DFT (PBE) run on body-centered cubic Ni finished: net magnetic moment = 0.57 μB/atom; vs lab value: Ni (bcc, Im-3m): saturation moment per atom 0.52 μB (film under 3.5 nm thick on GaAs(001))
TPSS run on TiNbCo4 [F-43m], +2.4% biaxial strain in the (111) plane finished: net magnetic moment = 0.29 μB/atom
PBE+U run on Li₂ScFeF₇ [Imma, no. 74] finished: net magnetic moment = 0.00 μB/atom
WC run on NdGa₃ [Pm3̄m, no. 221] finished: net magnetic moment = 0.00 μB/atom
r2SCAN meta-GGA run on Li₄Ru₃NiO₈ [R3̄m, no. 166] finished: net magnetic moment = 0.38 μB/atom
DFT (PBE) run on CdNiSe2 [R3m], +0.8% biaxial strain in the (0001) plane finished: net magnetic moment = 0.27 μB/atom
DFT-LDA run on CdMnTe₂ [P3̄m1, no. 164], -3% strain along the [0001] axis, no transverse cell relaxation finished: net magnetic moment = 0.99 μB/atom
revPBE run on Ca2RuNbO6 [P4/mmm], at 1.5 GPa finished: net magnetic moment = 0.00 μB/atom
AM05 run on Ba₂TiMnSb₄ [I4̄m2, no. 119], applied [110]–[001] shear of +2.25% (remark: doubtful) finished: net magnetic moment = 0.38 μB/atom
r2SCAN meta-GGA run on CrMnP₂ [P3̄m1, no. 164], in the unit cell of CrMnAs₂ finished: net magnetic moment = 1.63 μB/atom
mBJ run on CuWO₄ [P1̄, no. 2] finished: net magnetic moment = 0.17 μB/atom
DFT (PBEsol) run on ZrVCl₆ [Fm3̄m, no. 225], in the unit cell of ZrTaCl₆ finished: net magnetic moment = 0.38 μB/atom
DFT (PBEsol) run on BaTi3O6 [P4/mmm], at 3 GPa finished: net magnetic moment = 0.17 μB/atom
HSEsol run on MnVO3 [R-3], at 6 GPa finished: net magnetic moment = 0.80 μB/atom
PBE+U run on Rb₂Na₃VO₄ [Ibam, no. 72] finished: net magnetic moment = 0.20 μB/atom
DFT-LDA run on WVS₂Se₂ [P3m1, no. 156], under 1.5 GPa pressure finished: net magnetic moment = 0.11 μB/atom
DFT (PBE) run on RuRhCo₂ [Cmmm, no. 65], biaxial ε∥ = +1.6%, (001) plane finished: net magnetic moment = 0.53 μB/atom
LAK run on ordered CoRuGe₀.₅Si₁.₅ [Pm, no. 6] finished: net magnetic moment = 0.25 μB/atom
DFT-LDA run on L12 MnPd3 [Pm-3m] finished: net magnetic moment = 1.07 μB/atom
revPBE run on FePtPdNi [Pmm2] finished: net magnetic moment = 1.15 μB/atom
r2SCAN meta-GGA run on Fe5Pt3Ni4 [Pm] finished: net magnetic moment = 1.59 μB/atom
mBJ run on Co2SnWO7 [Cm] finished: net magnetic moment = 0.55 μB/atom
r2SCAN meta-GGA run on Fe [I4/mmm, no. 139], biaxial ε∥ = -1%, (001) plane finished: net magnetic moment = 0.00 μB/atom; vs lab value: Fe (bct, I4/mmm): saturation moment per atom 2.2 μB (40 K, 0.8 nm film on MgO(001), Au capped, polarised neutron reflection)
PBE+U run on FeHfNb₂O₈ [P2, no. 3] finished: net magnetic moment = 0.33 μB/atom